Task: estimate the optB88-vdW//r²SCAN+rVV10 result for an inhibitor layer of phenol (bound by phenol → C6H5O* + ½ H2) on bare Cu(111) (1.48 nm² cell) (remark: r2SCAN+rVV10 missed its lab check on layers' densities and losses; the full layer is bonded otherwise than a lone molecule).
Answer: areal density at saturation (limit: no sites left, or further molecules bound more than 0.5 eV less strongly than the first) 5.4 molecules per nm²

Q: What does r²SCAN+rVV10 give for an inhibitor layer of phenylphosphonic acid (bound by PhPO3H2 → PC6H6O3* + ½ H2) on Mo (110), bare (supercell area of 1.54 nm²) (remark: this method missed its lab check on layers' densities and losses)?
A: The areal density at saturation (limit: no sites left, or further molecules bound more than 2.0 eV less strongly than the first) is 2.0 molecules per nm².

Task: estimate the rev-vdW-DF2//r²SCAN+rVV10 result for an inhibitor layer of butyl(dimethylamino)dimethylsilane (bound by SiMe2(nBu)(NMe2) + H* → SiC6H15* + C2H7N) on a-SiO2 (4.1 OH/nm²) (supercell area of 1.45 nm²) (remark: r2SCAN+rVV10 missed its lab check on layers' densities and losses; one patch of a glass that a learned potential made; the slab has a lower form).
Answer: areal density at saturation (limit: no sites left, or further molecules bound more than 0.6 eV less strongly than the first) 2.1 molecules per nm²